Simulation summary

Sr8AuIn2 [C2/m]
functional: r2SCAN
occupation n_5d per Au atom: 9.9
band center ε_5d − EF of occupied Au states: -4.34 eV
occupation n_5s per In atom: 1.7
band center ε_5s − EF of occupied In states: -5.01 eV
occupation n_5p per In atom: 3.8
band center ε_5p − EF of occupied In states: -0.88 eV

C₂H₆TeSBr₄ [P-1]
functional: r2SCAN+rVV10
occupation n_3p per S atom: 4.0
occupation n_4p per Br atom: 5.3
barycentre of the filled part of the Br 4p band referenced to the valence band edge Ev: -1.76 eV